DFT results

1. MnPdAuAl (F-43m): r2SCAN mean Bader charge on manganese atoms 0.93 e, mean Bader charge on palladium atoms -1.08 e, mean Bader charge on gold atoms -1.58 e, mean Bader charge on aluminum atoms 1.72 e
2. RbFe2S3 (Cmcm): r2SCAN ⟨μ_spin(Fe)⟩ including induced moments 3.72 Bohr magnetons